Simulation summary

## Sn₄PbSeTe₄ (I4mm)
HSE06 results
ΔHf: -0.32 eV/atom